Calculated properties

[GLLB-SC] monoclinic benzene (C6H6) (P21/c), at 1 GPa: average electron effective mass = 1.43 mₑ
[DFT (LDA)] trigonal Cd2Be4Se3Te3 (No. 156): average electron effective mass = 0.14 mₑ
[rev-vdW-DF2] trigonal GeAs4STe6 (No. 164): average electron effective mass = 0.09 mₑ
[r2SCAN+SOC] trigonal CaPb2S3 (No. 164): average electron effective mass = 0.22 mₑ
[r2SCAN+rVV10] cubic Cs3SO4H (No. 215): average electron effective mass = 0.52 mₑ
[DFT (PBEsol)] orthorhombic ZnH2 (No. 60): average electron effective mass = 0.24 mₑ
[rVV10] monoclinic C8H6Se2 (No. 14), at 1 GPa (remark: doubtful: two programs disagree under rVV10): average electron effective mass = 1.93 mₑ
[HSE06+D3] alpha-N (No. 205), at 1.5 GPa (remark: doubtful: the pseudopotential, basis or grid may have caused an error): average electron effective mass = 1.31 mₑ